First-principles data

According to DFT-r2SCAN, chalcopyrite CuGaS2 in I-42d has a hole mass (in the ab plane) of 1.1 m_e and a hole mass (along c) of 0.71 m_e. When it is measured, the hole mass is 0.69 m_e (chalcopyrite). According to r2SCAN+rVV10, Tl2MnGeSe4 in I-42m has a hole mass (in the ab plane) of 0.56 m_e and a hole mass (along c) of 4.3 m_e. According to DFT-r2SCAN, double perovskite Pr2MgIrO6 has a hole mass (along b) of 2.2 m_e, a hole mass (along a) of 3.5 m_e and a hole mass (normal to the ab plane) of 21 m_e. At the r2SCAN+U level, LiFe(SeO4)Cl in #11 shows a hole mass (along a) of 27 m_e. At the DFT-r2SCAN level, UNF in #129 shows a hole mass (in the ab plane) of 13 m_e. At the r2SCAN+U level, Rb2UBr4F2 in #12 shows a hole mass (along b) of 2.9 m_e, a hole mass (at 17° from the normal to the ab plane) of 5.1 m_e and a hole mass (at 17° from a) of 9.2 m_e. According to r2SCAN+rVV10, Ca(NH2SO3)2·4H2O in #15 has a hole mass (at 9° from [10−1]) of 32 m_e. At the r2SCAN+rVV10 level, Na3Ce3PaS8 in #166 shows a hole mass (in the ab plane) of 19 m_e. According to r2SCAN+rVV10, C11H14N2O4 in P21 has a hole mass (at 18° from c) of 5.0 m_e, a hole mass (at 18° from the normal to the bc plane) of 6.4 m_e and a hole mass (along b) of 30 m_e. At the DFT-r2SCAN level, CsAcTiO4 in #11 shows a hole mass (along b) of 3.0 m_e and a hole mass (at 5° from a) of 11 m_e. At the DFT-r2SCAN level, RbRhF6 in #148 shows a hole mass (along c) of 20 m_e. At the DFT-r2SCAN level, SiO2 in #12 shows a hole mass (along c) of 5.1 m_e, a hole mass (along b) of 23 m_e and a hole mass (normal to the bc plane) of 39 m_e. At the r2SCAN+rVV10 level, C22H14Br2N2 in #30 shows a hole mass (along a) of 2.7 m_e, a hole mass (along b) of 5.6 m_e and a hole mass (along c) of 8.4 m_e. At the r2SCAN+U+rVV10 level, MnCl3 in #15 shows a hole mass (at 18° from [10−1]) of 6.9 m_e, a hole mass (at 14° from [101]) of 21 m_e and a hole mass (along b) of 23 m_e. At the DFT-r2SCAN level, K2PbCdO4 in #10 shows a hole mass (along b) of 1.0 m_e, a hole mass (at 16° from [101]) of 3.4 m_e and a hole mass (at 10° from [10−1]) of 8.8 m_e. According to r2SCAN+U+rVV10, TlMgMnCl5 in C2/c has a hole mass (at 16° from [101]) of 1.1 m_e, a hole mass (along b) of 1.9 m_e and a hole mass (at 12° from [10−1]) of 17 m_e. At the DFT-r2SCAN level, SrCrSeO6 in #5 shows a hole mass (along b) of 5.5 m_e, a hole mass (at 4° from the normal to the bc plane) of 11 m_e and a hole mass (at 4° from c) of 18 m_e. At the DFT-r2SCAN level, RaGdCuS3 in Cmcm shows a hole mass (along a) of 0.62 m_e, a hole mass (along c) of 1.8 m_e and a hole mass (along b) of 2.8 m_e. According to r2SCAN+rVV10, HgBr2 in P-3m1 has a hole mass (in the ab plane) of 0.92 m_e and a hole mass (along c) of 2.2 m_e. According to r2SCAN+rVV10, C10H11NO3S in P-1 has a hole mass (at 14° from a) of 12 m_e and a hole mass (at 9° from c) of 24 m_e. At the r2SCAN+rVV10 level, Cs3KCu2P2 in #6 shows a hole mass (at 7° from [101]) of 4.8 m_e and a hole mass (across that direction) of 1.2 m_e. According to r2SCAN+rVV10, OsSe2 in #12 has a hole mass (along b) of 0.47 m_e, a hole mass (at 9° from c) of 0.77 m_e and a hole mass (at 9° from the normal to the bc plane) of 4.0 m_e. At the r2SCAN+U level, Na4LiV3O8 in #12 shows a hole mass (at 6° from a) of 1.7 m_e, a hole mass (along b) of 4.6 m_e and a hole mass (at 6° from the normal to the ab plane) of 9.4 m_e. According to DFT-r2SCAN, Mg2B2O5 in P21/c has a hole mass (at 11° from the normal to the bc plane) of 12 m_e, a hole mass (at 11° from c) of 21 m_e and a hole mass (along b) of 34 m_e.